First-principles data

r2SCAN run on tetragonal Ga1 Lu3 Zn2 (#123), keeping the Y3Zn2Ga lattice finished: phonon-limited in-plane resistivity ρab at 300 K = 27.89 micro-ohm cm, ρph(300 K) along c = 30.44 micro-ohm cm, electron-phonon coupling parameter = 0.411, electron mean free path at 300 K = 5.464 nm
r2SCAN run on VW2TiSi8 (P4/mmm) finished: phonon-limited in-plane resistivity ρab at 300 K = 15.75 micro-ohm cm, ρph(300 K) along c = 43.02 micro-ohm cm, electron-phonon coupling parameter = 0.279, electron mean free path at 300 K = 10.57 nm
PBEsol run on HfZr4MoN6 (P3m1) finished: phonon-limited in-plane resistivity ρab at 300 K = 132.8 micro-ohm cm, ρph(300 K) along c = 121.5 micro-ohm cm, electron-phonon coupling parameter = 1.303, electron mean free path at 300 K = 3.390 nm
r2SCAN run on Ta6CN5 (R32) finished: phonon-limited in-plane resistivity ρab at 300 K = 21.76 micro-ohm cm, ρph(300 K) along c = 69.38 micro-ohm cm, electron-phonon coupling parameter = 0.281, electron mean free path at 300 K = 6.225 nm
PBEsol run on tetragonal Ge2 W1 (#139) finished: phonon-limited in-plane resistivity ρab at 300 K = 43.58 micro-ohm cm, ρph(300 K) along c = 23.36 micro-ohm cm, electron-phonon coupling parameter = 0.438, electron mean free path at 300 K = 8.049 nm
PBEsol run on Ti6LiAs2 (P-62m) (remark: doubtful) finished: phonon-limited in-plane resistivity ρab at 300 K = 186.6 micro-ohm cm, ρph(300 K) along c = 71.89 micro-ohm cm, electron-phonon coupling parameter = 0.667, electron mean free path at 300 K = 1.379 nm
r2SCAN run on hexagonal Ca1 Cu1 Ge1 (#187), keeping the SrCuGe lattice finished: phonon-limited in-plane resistivity ρab at 300 K = 15.75 micro-ohm cm, ρph(300 K) along c = 71.52 micro-ohm cm, electron-phonon coupling parameter = 0.465, electron mean free path at 300 K = 6.767 nm
PBEsol run on MgZrPd2 (P4/mmm) (remark: doubtful) finished: phonon-limited in-plane resistivity ρab at 300 K = 27.39 micro-ohm cm, ρph(300 K) along c = 20.49 micro-ohm cm, electron-phonon coupling parameter = 0.715, electron mean free path at 300 K = 4.813 nm
PBEsol run on zinc-blende Sn0.5Ge0.5, +4.5% (001) biaxial strain, out-of-plane dimension fixed (remark: doubtful) finished: phonon-limited in-plane resistivity ρab at 300 K = 20.47 micro-ohm cm, ρph(300 K) along c = 22.21 micro-ohm cm, electron-phonon coupling parameter = 0.068, electron mean free path at 300 K = 71.50 nm
r2SCAN run on tetragonal Au2 Ni1 Zn3 (#123) finished: phonon-limited in-plane resistivity ρab at 300 K = 8.717 micro-ohm cm, ρph(300 K) along c = 9.955 micro-ohm cm, electron-phonon coupling parameter = 0.444, electron mean free path at 300 K = 10.79 nm
PBEsol run on hexagonal Al1 Pt2 Sc1 (#194), keeping the ScPt2Sn lattice finished: phonon-limited in-plane resistivity ρab at 300 K = 24.86 micro-ohm cm, ρph(300 K) along c = 33.51 micro-ohm cm, electron-phonon coupling parameter = 0.472, electron mean free path at 300 K = 5.208 nm
r2SCAN run on tetragonal Nb2 V1 Zn1 (#123) finished: phonon-limited in-plane resistivity ρab at 300 K = 38.04 micro-ohm cm, ρph(300 K) along c = 49.16 micro-ohm cm, electron-phonon coupling parameter = 0.892, electron mean free path at 300 K = 2.544 nm
r2SCAN run on tetragonal Ni1 Pt1 W1 (#107) finished: phonon-limited in-plane resistivity ρab at 300 K = 14.44 micro-ohm cm, ρph(300 K) along c = 22.78 micro-ohm cm, electron-phonon coupling parameter = 0.449, electron mean free path at 300 K = 5.045 nm
r2SCAN run on Ti2TaSi2 (P4/mbm) finished: phonon-limited in-plane resistivity ρab at 300 K = 21.72 micro-ohm cm, ρph(300 K) along c = 13.84 micro-ohm cm, electron-phonon coupling parameter = 0.207, electron mean free path at 300 K = 10.26 nm
r2SCAN run on hexagonal Pd3 Zn1 (#187) finished: phonon-limited in-plane resistivity ρab at 300 K = 4.931 micro-ohm cm, ρph(300 K) along c = 6.121 micro-ohm cm, electron-phonon coupling parameter = 0.161, electron mean free path at 300 K = 20.62 nm
r2SCAN run on Y3CuZn3Si2 (P-62m) finished: phonon-limited in-plane resistivity ρab at 300 K = 56.76 micro-ohm cm, ρph(300 K) along c = 23.85 micro-ohm cm, electron-phonon coupling parameter = 0.206, electron mean free path at 300 K = 9.067 nm
PBEsol run on h-HfRuP (remark: doubtful) finished: phonon-limited in-plane resistivity ρab at 300 K = 399.1 micro-ohm cm, ρph(300 K) along c = 73.29 micro-ohm cm, electron-phonon coupling parameter = 1.381, electron mean free path at 300 K = 1.105 nm
r2SCAN run on tetragonal In4 Ni1 Pd1 (#123) finished: phonon-limited in-plane resistivity ρab at 300 K = 5.891 micro-ohm cm, ρph(300 K) along c = 7.154 micro-ohm cm, electron-phonon coupling parameter = 0.306, electron mean free path at 300 K = 15.68 nm
r2SCAN run on AlB2-type scandium diboride finished: phonon-limited in-plane resistivity ρab at 300 K = 8.395 micro-ohm cm, electron-phonon coupling parameter = 0.317, electron mean free path at 300 K = 13.51 nm [expt.: resistivity = 55 μΩ cm]
r2SCAN run on MgPd2Ga (P63/mmc) finished: phonon-limited in-plane resistivity ρab at 300 K = 8.013 micro-ohm cm, ρph(300 K) along c = 17.30 micro-ohm cm, electron-phonon coupling parameter = 0.364, electron mean free path at 300 K = 11.59 nm
r2SCAN run on hexagonal ordered ScTe0.5S0.5 (#194), under biaxial strain of -1.2% in the (0001) plane finished: phonon-limited in-plane resistivity ρab at 300 K = 27.01 micro-ohm cm, ρph(300 K) along c = 56.88 micro-ohm cm, electron-phonon coupling parameter = 0.153, electron mean free path at 300 K = 14.10 nm
r2SCAN run on tetragonal Pd6 W1 Zn1 (#123) finished: phonon-limited in-plane resistivity ρab at 300 K = 33.98 micro-ohm cm, ρph(300 K) along c = 80.59 micro-ohm cm, electron-phonon coupling parameter = 0.253, electron mean free path at 300 K = 8.737 nm
r2SCAN run on tetragonal Ca1 Hf1 Ir2 Nb1 (#119) finished: phonon-limited in-plane resistivity ρab at 300 K = 25.18 micro-ohm cm, ρph(300 K) along c = 24.27 micro-ohm cm, electron-phonon coupling parameter = 0.241, electron mean free path at 300 K = 8.262 nm
r2SCAN run on NbCoSi (P-62m) (remark: doubtful) finished: phonon-limited in-plane resistivity ρab at 300 K = 253.7 micro-ohm cm, ρph(300 K) along c = 94.40 micro-ohm cm, electron-phonon coupling parameter = 0.411, electron mean free path at 300 K = 1.908 nm
r2SCAN run on tetragonal Mg1 Rh1 Zn1 (#107) finished: phonon-limited in-plane resistivity ρab at 300 K = 12.04 micro-ohm cm, ρph(300 K) along c = 7.495 micro-ohm cm, electron-phonon coupling parameter = 0.234, electron mean free path at 300 K = 14.75 nm
r2SCAN run on NbMoAg2Al4 (P-4m2), on the lattice of NbMoCu2Al4 finished: phonon-limited in-plane resistivity ρab at 300 K = 39.73 micro-ohm cm, ρph(300 K) along c = 40.69 micro-ohm cm, electron-phonon coupling parameter = 0.610, electron mean free path at 300 K = 4.203 nm
r2SCAN run on tetragonal Cu6 Pd1 Pt1 (#123) finished: phonon-limited in-plane resistivity ρab at 300 K = 3.289 micro-ohm cm, ρph(300 K) along c = 3.215 micro-ohm cm, electron-phonon coupling parameter = 0.131, electron mean free path at 300 K = 29.14 nm
r2SCAN run on hexagonal Au3 Cu1 (#194) finished: phonon-limited in-plane resistivity ρab at 300 K = 6.048 micro-ohm cm, ρph(300 K) along c = 3.255 micro-ohm cm, electron-phonon coupling parameter = 0.196, electron mean free path at 300 K = 27.54 nm [expt.: Au3 Cu1 (Fm-3m): resistivity = 2.3 μΩ cm (298 K, disordered, phonon part only); Au3 Cu1 (disordered fcc (A1), Fm-3m): resistivity = 2.3 μΩ cm (298 K, phonon part only, residual resistivity subtracted)]
r2SCAN run on tetragonal Ag1 Y4 Zn1 (#123) finished: phonon-limited in-plane resistivity ρab at 300 K = 91.32 micro-ohm cm, ρph(300 K) along c = 168.7 micro-ohm cm, electron-phonon coupling parameter = 0.488, electron mean free path at 300 K = 2.546 nm
r2SCAN run on hexagonal B4 Ta1 Ti1 (#191) finished: phonon-limited in-plane resistivity ρab at 300 K = 5.529 micro-ohm cm, electron-phonon coupling parameter = 0.323, electron mean free path at 300 K = 16.18 nm
r2SCAN run on hexagonal Be5 Zr1 (#191) finished: phonon-limited in-plane resistivity ρab at 300 K = 31.02 micro-ohm cm, ρph(300 K) along c = 30.53 micro-ohm cm, electron-phonon coupling parameter = 0.480, electron mean free path at 300 K = 9.259 nm
r2SCAN run on trigonal C1 Ga2 Hf4 N1 (#164) finished: phonon-limited in-plane resistivity ρab at 300 K = 26.50 micro-ohm cm, ρph(300 K) along c = 40.64 micro-ohm cm, electron-phonon coupling parameter = 0.540, electron mean free path at 300 K = 6.941 nm